Calculated properties

α-Al2O3 in R-3c, N on O's site next to N on O's site, charge 0; r2SCAN (remark: such values missed their lab check, which had only other elements); initial-state Al 2p core-level binding energy shift relative to the pristine crystal for an atom 1.7 Å from the defect center: -0.75 eV; ΔE_B(Al 2p) relative to the perfect crystal (initial state, mean of 2 atoms 2.3 Å from the defect centre): -0.37 eV; aluminum 2p initial-state core-level shift (CLS) in binding energy with respect to the pristine crystal, for the one atom with the lower value among 2 inequivalent types 2.4 Å from the center of the defect: -0.29 eV; initial-state chemical shift of the aluminum 2p binding energy, referenced to the perfect lattice, for the atom with the higher value of 2 distinct kinds lying 2.4 Å from the centre of the defect: -0.21 eV; initial-state Al 2p core-level binding energy shift relative to the pristine crystal for an atom 2.7 Å from the defect center: -0.08 eV; initial-state Al 2p core-level binding energy shift relative to the pristine crystal for an atom 3.6 Å from the defect center: 0.26 eV
wurtzite AlN in P63mc, B on Al's site next to a vacancy of Al, charge -3; r2SCAN (remark: such values missed their lab check, which had only other elements); aluminum 2p initial-state core-level shift (CLS) in binding energy with respect to the pristine crystal, for the one atom with the lower value among 2 inequivalent types 2.5 Å from the center of the defect: -1.52 eV; initial-state chemical shift of the aluminum 2p binding energy, referenced to the perfect lattice, for the atom with the higher value of 2 distinct kinds lying 2.5 Å from the centre of the defect: -1.46 eV; aluminum 2p initial-state core-level shift (CLS) in binding energy with respect to the pristine crystal, for the one atom with the lower value among 2 inequivalent types 2.6 Å from the center of the defect: -1.69 eV; initial-state chemical shift of the aluminum 2p binding energy, referenced to the perfect lattice, for the atom with the higher value of 2 distinct kinds lying 2.6 Å from the centre of the defect: -1.45 eV; initial-state Al 2p core-level binding energy shift relative to the pristine crystal for an atom 3.4 Å from the defect center: -1.70 eV; aluminum 2p initial-state core-level shift (CLS) in binding energy with respect to the pristine crystal, for the one atom with the lower value among 2 inequivalent types 4.0 Å from the center of the defect: -1.63 eV